Simulation summary

When a-InGaZnO₄ (cooled at 3 K/ps) with interstitial H (sample #1 (168 atoms), Fermi level at the CBM, relative to ½H₂) is calculated with HISS (remark: a learned potential made the glass; not checked against measurements), the formation energy at the most stable site in charge state +1 is -0.74 eV and the energy of formation at the most favourable site (charge -1, only the hydride included at -1) is 0.62 eV.